DFT results

With TASK on r2SCAN geometries, we obtain for the P63mc phase of InN incorporating 2.0×10²¹ Si atoms per cm³ in place of 6.25% of its In atoms (neutral dopants arranged periodically, fixed undoped r2SCAN cell, without spin-orbit interaction) (remark: not checked against measurements) an electron Fermi energy (E_F − E_c) with the donors replaced by host atoms and their electrons compensated by jellium of 2.095 eV. Calculations on Al-doped MgZnO2 (Pmc2₁), 12.5% Al_Zn, 2.6×10²¹ cm⁻³ (non-SOC calculation, ordered alloy host at its undoped r2SCAN lattice constants, periodic neutral impurity array) with LAK on r2SCAN geometries (remark: not checked against measurements) yield a Fermi level relative to the conduction band minimum of 1.531 eV. Calculations on anatase TiO2 (I41/amd) with H on 3.12% of the O sites (1.8×10²¹ cm⁻³) (periodic array of neutral dopants, at the undoped r2SCAN lattice, no spin-orbit coupling) with r2SCAN (remark: not checked against measurements; the Fermi level is uncertain) yield a Fermi level relative to the conduction band minimum of 0.419 eV. Calculations on heavily P-doped ZnO (P6₃mc) at a doping level of 5.9×10²⁰ cm⁻³ (1.39% of Zn replaced) (periodic impurity array (q = 0), undoped r2SCAN latt. params., site sym. 3m, w/o SOC) with r2SCAN (remark: not checked against measurements) yield an electron Fermi energy (E_F − E_c) with the donors replaced by host atoms and their electrons compensated by jellium of 1.481 eV. With HSE06 on r2SCAN geometries, we obtain for InGaZnO4 (R3m) with Ta on 11.1% of the Ga sites (1.4×10²¹ cm⁻³) (crystal with Ga and Zn in separate layers, periodic array of neutral dopants, at the undoped r2SCAN lattice, site symmetry m, no spin-orbit coupling) (remark: not checked against measurements; another form is close in energy, and other methods may prefer it) a Fermi level relative to the conduction band minimum of 1.914 eV. With r2SCAN, we obtain for I-substituted ZnTe (F-43m, Te-site dopant fraction 6.25%, dopant concentration 1.1×10²¹ cm⁻³) (ordered doping with neutral centers, lattice parameters constrained to undoped r2SCAN+rVV10 values, excluding spin-orbit coupling) (remark: not checked against measurements) a Fermi level relative to the conduction band minimum in the rigid-band model of the undoped host with the same number of electrons of 0.693 eV and a D(E_F) for rigid bands of the pure host at matched electron density of 7.2e+21 per eV per cm³. With LAK on r2SCAN geometries, we obtain for wz-CdS (P6_3mc) with Br substituting on 6.25% of the S sites, 1.2×10²¹ cm⁻³ (ordered doping with neutral centers, lattice parameters constrained to undoped r2SCAN+rVV10 values, excluding spin-orbit coupling) (remark: not checked against measurements) a Fermi level relative to the conduction band minimum in the rigid-band model of the undoped host with the same number of electrons of 1.285 eV and a D(E_F) for rigid bands of the pure host at matched electron density of 2.3e+21 per eV per cm³. Calculations on the P63mc phase of ZnO incorporating 1.2×10²¹ V atoms per cm³ in place of 2.78% of its Zn atoms (neutral dopants arranged periodically, fixed undoped r2SCAN cell, without spin-orbit interaction) with TASK on r2SCAN geometries (remark: not checked against measurements) yield a Fermi level relative to the conduction band minimum in the rigid-band model of the undoped host with the same number of electrons of 1.139 eV and a D(E_F) for rigid bands of the pure host at matched electron density of 2e+21 per eV per cm³.